SrNi2Ge (P63/mmc) by PBEsol + Boltzmann transport (remark: the same calculation in r2SCAN missed its lab check) → ρa(295 K), phonon-limited 7.58 uOhm cm, c-axis phonon-limited resistivity at 295 K 100 uOhm cm, phonon-limited electrical resistivity at 295 K, averaged over directions 11.0 uOhm cm
gas-phase dissociation HfCpH → HfH + Cp by B2GP-PLYP-D3(BJ)//ωB97X-D3(BJ) (remark: not checked against measurements; a ground state's spin is unsure; a structure keeps a stray imaginary mode) → ΔE_diss(0 K) 4.70 eV
Al₃Sc (scandium trialuminide) (No. 221), F bound to the Sc vacancy, F next to 3 Al, including the vacancy's formation, F taken from F2 gas, removed Sc referred to the pure element by PBEsol on rescaled r2SCAN geometries (remark: not checked against measurements) → heat of solution without zero-point correction -0.33 eV, solution energy including r2SCAN zero-point energy -0.31 eV
SiO₂(101) (α-cristobalite, single SiOH: 4.9 nm⁻²), surface O atom (bonded to Si, and to Hf of the adsorbate; 0.3 Å below the adsorbate-free surface's top heavy atom) beside the adsorbed product of the step O-HfCl(OH)2* + H2O → O-Hf(OH)3* + HCl (earlier: HfCl4 binds at O-H and loses Cl as HCl, then H2O replaces the grafted group's Cl with OH, releasing HCl (twice)), coverage 0.61 per nm² by HSE06 ΔSCF on r2SCAN+rVV10 geometries (remark: its lab check passed, but had no case like this; the product may have lower forms) → O 1s BE (vs. E_vac of the adsorbate-free surface, one-point calibration to experiment) 537.17 eV, O 1s core-level shift with respect to the substrate line -0.78 eV
Al₃Lu (No. 221), vacancy-mediated Al self-diffusion jump, 2.94 Å jump with fractional vector 0.5, 0, 0.5 by DFT (r2SCAN) (remark: not checked against measurements) → saddle-point energy relative to the initial state 0.92 eV
Ru (ruthenium metal) (No. 194), Se substituting for Ru at the (101̄1) coherent twin boundary by DFT (r2SCAN) (remark: not checked against measurements) → segregation energy at the smaller site in the fault plane (negative = bound) -0.877 eV
gaseous c-C4F6, name: hexafluorocyclobutene by binary-encounter-Bethe (BEB) theory on Hartree-Fock orbitals with an ωB97M-V threshold (remark: not checked against measurements) → electron-impact total ionization cross section (TICS) at 100 eV 10.6 Å², electron-impact total ionization cross section (TICS) at 200 eV 9.98 Å², electron-impact total ionization cross section (TICS) at 500 eV 6.70 Å², electron-impact total ionization cross section (TICS) at 1000 eV 4.29 Å²
clean (111) surface of copper, reaction Ru(tmm)(CO)3 → Ru(tmm)(CO)2* + CO* (Ru(tmm)(CO)3 = tricarbonyl(trimethylenemethane)ruthenium) at a full inhibitor layer of butanethiol (bound by BuSH → C4H9S* + ½ H2; 6.1 per nm²), 1.48 nm² cell, gas at 10 Pa by transition-state theory on r2SCAN+rVV10 (remark: not checked against measurements; a structure isn't fully relaxed; a surface atom is drawn up, over an unknown barrier; from a constrained structure, not a true saddle; the inhibitors move aside, over an unknown barrier; with estimated vibrations) → Arrhenius activation energy of the reaction from the adsorbed state at 250 °C 4.22 eV, log10 of the forward prefactor in s⁻¹ at 250 °C, with the adsorbed state as the initial state 13.0, common logarithm of the forward reaction rate coefficient (per second, from the adsorbed state) at 250 °C -27.6, log10 of the reactive sticking coefficient at 250 °C -43.3
slab model of the orthorhombic Pca21 HfO₂ (011) surface (free-standing, 8 cation layers), polar axis c, with 1 × (O replaced by N on the positive face and O replaced by F on the negative face) per 37 Å² cell by r2SCAN+rVV10 (remark: not checked against measurements) → effective coordination number in cation layer 1, counted from the positively polarized surface 5.2, effective coordination number in cation layer 2, counted from the positively polarized surface 6.6, effective coordination number in cation layer 3, counted from the positively polarized surface 6.8, effective coordination number in cation layer 4, counted from the positively polarized surface 6.7, effective coordination number in cation layer 5, counted from the positively polarized surface 6.8, effective coordination number in cation layer 6, counted from the positively polarized surface 6.7
gaseous WO(NMe2)2⁺, doublet, cation of: bis(dimethylamido)oxotungsten by ωB97X-D3(BJ) → net Hirshfeld charge on the W atom 0.83 e, net Hirshfeld charge on the O atom -0.27 e, Hirshfeld charge per dimethylamido ligand 0.22 e, Hirshfeld ρs(W) 1.04, Hirshfeld ρs(O) -0.01, Hirshfeld spin population ρs of each NMe₂ ligand -0.01
otherwise H-covered Si(001)-2×1, with one Sn atom just under the site, reaction SiH2Cl2(g) → SiH2Cl* + Cl* (dissociative adsorption) at the two atoms of one dimer (bare Si and bare Si), 2.36 nm² cell by transition-state theory on r2SCAN+rVV10 (remark: this method missed its lab check on barriers) → log10 of the rate constant in s⁻¹ from the adsorbed state at 800 °C 11.5, log10 of the rate constant in s⁻¹ from the adsorbed state at 1000 °C 11.5
electrochemical reduction of [Sb(OH)₆]⁻(aq) to [Sb(OH)₄]⁻(aq) + 2 H₂O by 2 e⁻ and 2 H⁺ by LC-ωPBE-D3(BJ)/SMD//B3LYP-D4 with no outer waters (remark: the same calculation in ωB97M-V/SMD missed its lab check; the method's mean absolute error on like measurements is 0.44 V) → standard half-cell reduction potential versus SHE 0.27 V
HMe-amd adsorbed on Al-terminated θ-CuAl2(001), HMe-amd: N,N'-dimethylacetamidine by detailed balance with unit sticking on r2SCAN+rVV10//rev-vdW-DF2 (remark: the same calculation in rev-vdW-DF2 missed its lab check on binding energies) → common logarithm of the desorption rate coefficient k_des in s⁻¹ at 200 °C -4.1, common logarithm of the desorption rate coefficient k_des in s⁻¹ at 300 °C 0.1, common logarithm of the desorption rate coefficient k_des in s⁻¹ at 400 °C 3.0
Ti adatom on the Al-terminated (110) surface of γ-TiAl by rev-vdW-DF2 → shortest bond from adsorbate Ti to surface Ti 2.43 Å, shortest interfacial Ti–Al bond, adsorbate Ti to surface Al 2.74 Å
underdense amorphous InGaZnO₄ of density 5.53 g/cm³, O atom (bonded to 2 Ga and 1 Zn at 1.87 to 1.99 Å), defect-free, quenched sample 8 by LAK on r2SCAN geometries (remark: such values missed their lab check; a learned potential made the glass; the sign means little, as η is near 1) → ¹⁷O C_Q 4.24 MHz
a-TiSi₂O₆, reaction Ti-O + H2O → Ti-OH + H-O of one molecule with one Ti-O bond, at one 1.75 Å bond picked for a low transition state, with the attacked Ti bonded to 4 O, and the leaving O to 2 Ti at an angle of 99° to the bond by PBE0-D3(BJ) on r2SCAN+rVV10 geometries (remark: barely checked against measurements; a learned potential made the glass; other bonds change too; probably about 0.2 eV too low, to judge by coupled cluster on molecules; the search is unsure in glasses with a metal; the attacked bond doesn't fully break) → activation energy Ea from the lowest-energy pre-reaction state at the bond 1.02 eV